Computed values

amorphous SiO2 with 4.1 OH per nm², reaction [C5H9O2]* + HfCl4 → Cl* + [C5H9O2]HfCl3 at a full inhibitor layer of pivalic acid (bound by tBuCOOH + OH* → C5H9O2* + H2O; 2.8 per nm²), less one molecule per cell,, 1.45 nm² cell
functional: HSE06-D3(BJ)//r²SCAN+rVV10
remark: not checked against measurements; one patch of a glass that a learned potential made; the slab has a lower form
apparent barrier (transition state vs. separated reactants): 0.45 eV
Ea from the adsorbed state: 1.74 eV
ΔEr for forming the adsorbed products from the non-interacting reactants: -0.46 eV
ΔE, separated reactants → separated products: 0.18 eV

bare Mo(110), reaction C6H17N2Si* + H2O → SiMe2(NMe2)2 + OH* at a full inhibitor layer of bis(dimethylamino)dimethylsilane (bound by SiMe2(NMe2)2 → SiC6H17N2* + ½ H2; 2.0 per nm²), 1.54 nm² cell
functional: r²SCAN+rVV10
remark: this method missed its lab check on layers' densities and losses
apparent barrier (transition state vs. separated reactants): 0.25 eV

clean (100) surface of TiN, reaction Ru(tmm)(CO)3 → Ru(tmm)(CO)2* + CO* (Ru(tmm)(CO)3 = tricarbonyl(trimethylenemethane)ruthenium) at a full inhibitor layer of pivalic acid (bound by tBuCOOH → C5H9O2* + ½ H2; 3.9 per nm²), lateral cell area: 1.78 nm²
functional: r²SCAN+rVV10
remark: not checked against measurements; from a constrained structure, not a true saddle; the reference layer relaxed to a lower form
apparent barrier (transition state vs. separated reactants): 5.45 eV
ETS(inhibited) − ETS(uninhibited), each at its best site: 6.22 eV

amorphous Si₃N₄ surface with 4.3 NH₂ nm⁻² and 4.3 NH nm⁻², reaction N-H* + Hf(NMe2)4 → N-Hf(NMe2)3* + HNMe2 (Hf(NMe2)4 = tetrakis(dimethylamido)hafnium) at a full inhibitor layer of 1,2,4-triazole (bound by triazole + NH2* → C2H2N3* + NH3; 3.4 per nm²), less one molecule per cell,, lateral cell area: 1.16 nm²
functional: HSE06-D3(BJ)//r²SCAN+rVV10
remark: not checked against measurements; its edge-sharing tetrahedra may be unusually reactive; one patch of a glass that a learned potential made; the slab has a lower form
apparent barrier (transition state vs. separated reactants): -0.09 eV
Ea from the adsorbed state: 1.08 eV
ETS(inhibited) − ETS(uninhibited), each at its best site: 0.84 eV
ΔEr for forming the adsorbed products from the non-interacting reactants: -0.28 eV
ΔE, separated reactants → separated products: -0.49 eV

bare Cu(111), reaction C6H13S* + H2 → HexSH + H* at a full inhibitor layer of hexanethiol (bound by HexSH → C6H13S* + ½ H2; 6.1 per nm²), 1.48 nm² cell
functional: r²SCAN+rVV10
remark: this method missed its lab check on layers' densities and losses; a higher saddle may lie on the way
apparent barrier (transition state vs. separated reactants): 1.19 eV
maximum barrier from a local minimum on the reaction path: 0.84 eV

amorphous Al₂O₃ film surface with an areal OH density of 7.2/nm², reaction O-H* + B2H6 → O-B2H5* + H2, lateral cell area: 1.11 nm²
functional: r²SCAN+rVV10
remark: this method missed its lab check on barriers; a higher saddle may lie on the way; one patch of a glass that a learned potential made; other bonds change too; the slab has a lower form
apparent barrier (transition state vs. separated reactants): 0.29 eV

bare (110) face of tungsten, reaction [C5H7O2]* + Hf(NMe2)4 → NMe2* + [C5H7O2]Hf(NMe2)3* (Hf(NMe2)4 = tetrakis(dimethylamido)hafnium) at a full inhibitor layer of acetylacetone (enol) (bound by Hacac → C5H7O2* + ½ H2; 2.7 per nm²), lateral cell area: 1.48 nm²
functional: r²SCAN+rVV10
remark: not checked against measurements; from a constrained structure, not a true saddle
apparent barrier (transition state vs. separated reactants): 2.34 eV
Ea from the adsorbed state: 3.12 eV

amorphous HfO₂ film surface with an areal OH density of 6.7/nm², reaction O-H* + Hf(MeCp)2Me(OMe) → O-Hf(MeCp)2(OMe)* + CH4 (Hf(MeCp)2Me(OMe) = methoxo(methyl)bis(methylcyclopentadienyl)hafnium) at a full inhibitor layer of trimethoxy(propyl)silane (bound by Si(nPr)(OMe)3 + H* → SiC5H13O2* + CH4O; 2.5 per nm²), lateral cell area: 1.19 nm²
functional: HSE06-D3(BJ)//r²SCAN+rVV10
remark: not checked against measurements; from a constrained structure, not a true saddle; one patch of a glass that a learned potential made
apparent barrier (transition state vs. separated reactants): 4.02 eV
Ea from the adsorbed state: 4.86 eV
ETS(inhibited) − ETS(uninhibited), each at its best site: 4.68 eV

Cu2O(100) with 5.6 bridging OH per nm² (a model of copper's native oxide), reaction Ru(cymene)(chd) → C16H21Ru* + H* (by C-H scission; Ru(cymene)(chd) = (1,3-cyclohexadiene)(p-cymene)ruthenium), 1.43 nm² cell
functional: r²SCAN+rVV10
remark: this method missed its lab check on barriers; a lower path may exist
apparent barrier (transition state vs. separated reactants): 0.26 eV

methylated silica glass (SiCOH) with three Si atoms for every two methyl groups (simulation cell Si₂₇C₁₈O₄₅H₅₄), reaction Si-CH3 + HF → Si-F + CH4 of one molecule with one Si-CH3 bond, minimum from a search over such bonds
functional: r²SCAN on r²SCAN+rVV10 geometries
remark: barely checked against measurements; the glass is a bond-switching model; probably about 0.2 eV too low, to judge by coupled cluster on molecules
ΔE‡ (relative to the separated gas molecule and glass): 1.40 eV

amorphous Ta2O5, reaction Ta-O + H2 → Ta-H + H-O of one molecule with one Ta-O bond, at one 2.05 Å bond picked as typical, with the attacked Ta bonded to 6 O, and the leaving O to 3 Ta at angles of 108° and 124° to the bond
functional: PBE0-D3(BJ) on r²SCAN+rVV10 geometries
remark: barely checked against measurements; a learned potential made the glass; probably about 0.2 eV too low, to judge by coupled cluster on molecules; the search is unsure in glasses with a metal; reducing the cations instead may be far more favourable; the attacked bond doesn't fully break; a higher saddle may lie on the way
ΔE‡ (relative to the separated gas molecule and glass): 1.80 eV
energy barrier relative to the most stable pre-reaction complex at the bond: 1.31 eV

bare (0001) face of ruthenium, reaction Hf(OtBu)4 → Hf(OtBu)3* + OtBu* (Hf(OtBu)4 = tetrakis(tert-butoxo)hafnium) at a full inhibitor layer of (dimethylamino)trimethylsilane (bound by SiMe3(NMe2) → SiC5H14N* + ½ H2; 1.9 per nm²), less one molecule per cell,, lateral cell area: 1.57 nm²
functional: optB88-vdW//r²SCAN+rVV10
remark: not checked against measurements; an unconfirmed saddle
apparent barrier (transition state vs. separated reactants): 0.16 eV
Ea from the adsorbed state: 1.67 eV
ETS(inhibited) − ETS(uninhibited), each at its best site: 2.09 eV